Simulation summary

| Formula | Symmetry | System | Theory | Average DOS within approximately ±0.4 eV of the Fermi level [states/eV per atom] | Spin polarization P close to the Fermi level [%] | net spin magnetisation per cell [μ_B] | Largest local spin magnetic moment μ_spin [μ_B] |
|---|---|---|---|---|---|---|---|
| NiCo8Fe | Pm, No. 6 | substitutional Al impurity at the Fe site (AlFe), sublattice concentration 1/4 | GAM | 0.973 | -72.37 | 64.95 | 2.659 |